Calculated properties

When Fe2O(BO3) [P21/c] is calculated with r2SCAN+U, the crystal density is 4.44 g cm⁻³ and the E_hull (compound itself excluded from the hull) is 25 meV per atom.
When orthorhombic cadmium diphosphide is calculated with DFT (r2SCAN), the G-modulus is 30 GPa and the tensile modulus is 78 GPa.
We ran DFT (r2SCAN) on Ni₂GaGe₃ [P4̄m2, no. 115] and found that its crystal density is 7.46 g cm⁻³, its E_hull (compound itself excluded from the hull) is 36 meV per atom, its cohesion energy is 4.16 eV/atom and its DOS at E_F is 0.32 per eV per atom.
We ran hybrid DFT (HSE06) on Cs₃NbCl₈ [P6₃mc, no. 186] and found that its theoretical band gap E_g is 1.9 eV.
We ran AFQMC on cohesion (with the RPA's size correction) on CaAl2Sb2O7 [R32] and found that its AFQMC atomization energy per atom is 5.33 eV/atom and its fraction of the cohesive energy due to electron correlation is 37.2 %.
When MnCu₇ [Fm3̄m, no. 225] is calculated with DFT (r2SCAN), the net magnetic moment μ is 0.0 μB per atom.
We ran DFT (r2SCAN) on Hf₂Co₁₇ [R3̄m, no. 166] and found that its formation energy is -0.1 eV/atom.
When the (211) GdCoAl₄ surface [Pmma, no. 51] is calculated with DFT (r2SCAN), the electron work function is 4.2 eV.
When cristobalite-type BPO4 [I-4] is calculated with AFQMC on cohesion (against r2SCAN), the cohesive energy correction ΔE_coh from AFQMC is -0.05 eV/atom.
When the (101̄1) Ti₂AlC MAX phase surface is calculated with DFT (r2SCAN), the surface formation energy is 2.3 J m-2.
We ran hybrid DFT (HSE06) on Na₂BO₂(OH) [Pnma, no. 62] and found that its theoretical direct gap E_g^dir is 5.73 eV.
When NaZn₂GaSe₄ [I4̄2m, no. 121] is calculated with r2SCAN+rVV10, the G-modulus is 17 GPa and the tensile modulus is 46 GPa.
We ran hybrid DFT (HSE06) on orthorhombic perovskite scandium chromite and found that its elastic modulus E at the HSE06 level is 282 GPa, its G-modulus is 109.4 GPa, its bulk modulus K at the HSE06 level is 221 GPa and its Poisson's ratio ν (polycrystalline) is 0.287.
We ran DFT (r2SCAN) on Be₂Si₂As₃P [C2, no. 5] and found that its average volume per atom is 18 A^3/atom.
When Mg₃Ni [P4₂/mnm, no. 136] is calculated with DFT (r2SCAN), the average volume per atom is 20 A^3/atom.
When the (010) surface of SiP2O7 [P21/c] is calculated with r2SCAN+rVV10, the ionization potential is 9.4 eV.
When MgHgSe₂ [I4̄2d, no. 122] is calculated with GW (G₀W₀@HSE06), the theoretical band gap E_g is 2.2 eV.
When Cu₄Te₃S [Pmm2, no. 25] is calculated with r2SCAN+rVV10, the bulk modulus is 35 GPa.
When Na2CaI4 [Cmmm] is calculated with r2SCAN+rVV10, the net magnetic moment μ is 0.0 μB per atom.
When Y₃C₂ [P3̄m1, no. 164] is calculated with DFT (r2SCAN), the r2SCAN logarithmically averaged phonon energy ħω_log is 23.7 meV and the electron–phonon coupling constant times mean square phonon energy in r2SCAN is 190 meV².
When the (010) TaAsTe surface [Immm, no. 71] is calculated with r2SCAN+rVV10, the surface formation energy is 0.5 J m-2.
When the (211) B3 magnesium selenide surface is calculated with DFT (r2SCAN), the surface formation energy is 0.7 J m-2.
When MgRhGe₂ [Cmcm, no. 63] is calculated with DFT (r2SCAN), the average volume per atom is 17 A^3/atom.
We ran DFT (r2SCAN) on Ta₄Nb₂C₅ [C2/m, no. 12] and found that its formation energy is -0.7 eV/atom.
When Mn3GaN [Pm-3m] is calculated with DFT (r2SCAN), the bulk modulus is 110 GPa.
When h-iron(II,III) oxide [Cmcm, no. 63] (double counting: fixed, bands: pbesol, kelvin: 600) is calculated with PBEsol+DMFT at 600 K with a fixed double counting, the magnetic-ion contribution to the states at the poorer edge of the DMFT gap (0 if there is no gap or a wide band sets it) is 0.00 %.
When Li₆Zr₂O₇ [C2/c, no. 15] is calculated with DFT (r2SCAN), the bulk modulus is 117 GPa.
We ran DFT (r2SCAN) on TaNiSi [Pnma, no. 62] and found that its net magnetic moment μ is 0.0 μB per atom.
When barium hexafluorosilicate [R3̄m, no. 166] is calculated with hybrid DFT (HSE06), the theoretical band gap E_g is 10.2 eV.
When the (101̄4) BaAl₂O(BO₃)₂ surface [R32, no. 155] is calculated with DFT (r2SCAN), the surface formation energy is 0.8 J m-2.
We ran DFT (r2SCAN) on Zn₄SeS₃ [I4̄2m, no. 121] and found that its average volume per atom is 20 A^3/atom.
We ran hybrid DFT (HSE06) on CuGaSnSe₄ [I4̄, no. 82] and found that its theoretical direct gap E_g^dir is 1.41 eV.